Calculated properties

1. Si5C (space group P2/m): rVV10 density of states within about 0.4 eV of the Fermi level 0.098 states/eV per atom
2. LaPdSn (space group P-62m): r2SCAN+SOC density of states within about 0.2 eV of the Fermi level 0.284 states/eV per atom
3. Au7Ag2In2 (space group C2/m), neutral Au vacancy (11-fold site), 33-atom cell, from the pure elements: HSE06 (remark: doubtful: it includes the strain energy of another functional's geometry) defect formation energy 0.58 eV
4. CsCrSe2 (space group R3m): r2SCANh theoretical band gap 1.86 eV